{"formula": "bare Ru(0001) versus α-cristobalite SiO2(101) with 4.9 Si-H per nm²", "case": "initial uptake of tricarbonyl(trimethylenemethane)ruthenium after the inhibitor (dimethylamino)trimethylsilane (100 Pa; a full layer wherever it stays), precursor at 10 Pa", "xc": "transition-state theory on r2SCAN+rVV10 (no better than guessing on published processes)", "remark": "this method missed its lab check on sticking probabilities; first steps on ideal surfaces, not a film's selectivity; this approach missed its lab check on selectivity; uptake on H-terminated cristobalite may be too high; uptake on Ru(0001) is rough", "log10 of the uptake rate on Ru(0001) over that on H-terminated cristobalite (150 °C)": 7.0, "log10 of the uptake rate on Ru(0001) over that on H-terminated cristobalite (250 °C)": 5.2, "log10 of the uptake rate on Ru(0001) over that on H-terminated cristobalite (350 °C)": 4.0}